DFT results

Q: What does ωB97X-D3(BJ) give for the transition state for the gas-phase protolysis reaction Ta(CH₃O)₅ + HI → Ta(CH₃O)₄I + CH₃OH (on the singlet surface)?
A: The Ta-O distance (breaking bond) is 2.00 Å, the Ta-O Mayer bond order (breaking bond) is 0.80, the H-I distance (breaking bond) is 1.68 Å, the H-I Mayer bond order (breaking bond) is 0.82, the Ta-I distance (forming bond) is 3.83 Å and the Ta-I Mayer bond order (forming bond) is 0.14.